Ta₂Mn₃Ge (P6₃/mmc, #194) | r2SCAN | calculated band gap 0.00 eV
cubic Si (111)/trigonal Pr₂O₃ (0001) junction, fit 2 | r2SCAN+rVV10 | closest atomic contact across the interface 1.69 angstrom
P-3m1 MgO2H2(0001) on C2/c SnNb2O6(100) | r2SCAN+rVV10 | work of interfacial separation 0.196 J m⁻² | closest atomic contact across the interface 2.64 angstrom | interface dipole barrier -0.607 eV
fcc Au (100) deposited on cubic IrP₃ (100) | r2SCAN+rVV10 with HSE06 band edges (remark: this method failed a lab check: a barrier's change between two metals on one substrate) | n-type SBH 1.15 eV | p-type SBH -0.454 eV